Computed values

| compound | space group | functional | remark | highest-frequency Γ mode without LO–TO splitting [cm⁻¹] |
|---|---|---|---|---|
| CaLuZn4 | F-43m | PET-OMat-S (machine-learned potential) | without LO-TO splitting | 202 |